A neutral Cu-on-As antisite (next to 3 Cu) in Sr2NiCuAs2 [P-6m2] (24-atom cell, from the pure elements) was studied in DFT-r2SCAN (remark: doubtful), where its ΔE_f equals 3.17 eV.

Within DFT-HSE06, La3IrAu [Cmcm] (remark: doubtful: it includes the strain energy of another functional's geometry) is found to have a ΔE_f of -0.75 eV per atom.

CsRbAu2O2 [Immm] was studied in DFT-PBEsol, where its average ε_∞ equals 4.073 and its long-wavelength index of refraction (isotropic average) equals 2.018.

the tetragonal Ir2TaZr(110) surface [P4/mmm] (slab thickness = 10.5 Å) was studied in HLE17, where its density of states within about 0.2 eV of the Fermi energy equals 1.213 states/eV per atom.

Ga_{In} (site 1 of 2) in monoclinic In2HgSe2Te2 [C2] (on 1 of 10 sublattice sites) was studied in DFT-HSE06, where its ΔE_sub equals 0.00 eV.

Within DFT-PBEsol, a thin film exposing the (110) face of Zn2RuHf3 (roughly 9 Å in thickness, outermost Ru sites occupied by Co) is found to have an E_vac − E_F of 4.20 eV.

rhombohedral Al3GaMg2O8 [R3m] was studied in r2SCAN+D3(BJ)-ATM, where its calculated largest energy gap near the Fermi level equals 4.401 eV and its calculated HOMO-LUMO gap equals 4.401 eV.

Within DFT-r2SCAN, the δ-Al3Pd2(10-10) surface (slab thickness = 14.6 Å) is found to have an E_vac − E_F of 4.55 eV.

rhombohedral Cu3Na2KP2 [R-3m] was studied in TM, where its calculated largest energy gap near the Fermi level equals 0.563 eV and its calculated HOMO-LUMO gap equals 0.563 eV.

Se_{I} (site 2 of 4) in orthorhombic molybdenum triiodide [Pmmn] (on 1 of 24 sublattice sites) was studied in MACE-MPA-0 (machine-learned potential) (remark: doubtful: it includes the strain energy of another functional's geometry), where its ΔE_sub equals -0.12 eV.

the face-centered cubic iridium(311) surface (slab thickness = 6.9 Å) was studied in r2SCAN+SOC, where its E_vac − E_F equals 5.29 eV. When Ir (fcc, Fm-3m) is measured, the work function is 5.27 eV (298 K).

Within r2SCAN+rVV10, orthorhombic Sn2Pb2S3Te [Amm2] is found to have an effective mass of electrons of 0.27 m₀.

Within r2SCAN+D3(BJ), the delafossite cuprous aluminate(11-20) surface [R-3m] (slab thickness = 8.5 Å) is found to have an E_surf of 1.81 J m⁻².

Within HSE06+D3(BJ), orthorhombic copper germanate is found to have a largest local spin magnetic moment μ_spin of 0.752 μ_B.

Within DFT-HSE06, the (101) surface of GdPdSb2 [P4/nmm] (8.0 Å film) is found to have an E_vac − E_F of 4.49 eV.

Within HISS, Zn_{Sn} in cubic SnCu5 [F-43m] (on 1 of 4 sublattice sites) is found to have a density of states within about 0.4 eV of the Fermi energy of 0.289 states/eV per atom.

Within DFT-PBEsol, the trigonal Zn2Au2LaMg(10-10) surface [P-3m1] (slab thickness = 7.8 Å) is found to have an E_vac − E_F of 3.90 eV.

Within DFT-r2SCAN, the orthorhombic SnIn2PdPt2Y3(010) surface [Amm2] (slab thickness = 19.9 Å) is found to have an E_vac − E_F of 3.54 eV.

tetragonal Zn3Ni2V [P4/mmm] was studied in DFT-HSE06, where its calculated energy band gap equals 0.00 eV.

Within DFT-r2SCAN, V_{W}^× in tetragonal WNb3Ta4 [P4/mmm] (32-atom simulation cell, with respect to the elemental phases) is found to have a ΔE_f of 3.01 eV.

Within PET-OMat-S (machine-learned potential), Ga_{Zn} in cubic ZnNi4U [F-43m] (on 1 of 4 sublattice sites) is found to have a ΔE_sub of -0.16 eV.

Within DFT-r2SCAN, S_{O} (site 1 of 3) in orthorhombic zinc metasilicate [Ibam] (on 1 of 24 sublattice sites) is found to have a ΔE_sub of 2.76 eV.

In_{Sc}^× (site 4 of 4) in orthorhombic AlIn2Sc4N7 [Imm2] (28-atom simulation cell, with respect to the elemental phases) was studied in optB88-vdW (remark: doubtful: it includes the strain energy of another functional's geometry), where its ΔE_f equals 5.22 eV.

Within rev-vdW-DF2, Fe_{Pt} (site 2 of 5) in tetragonal Pd3Pt12V [P4/mmm] (Fe doping level: 8.33%) is found to have a density of states within about 0.4 eV of the Fermi energy of 1.114 states/eV per atom, a near-E_F spin polarization of -4.17 %, a net spin magnetisation per cell of 5.443 μ_B and a largest local spin magnetic moment μ_spin of 3.184 μ_B.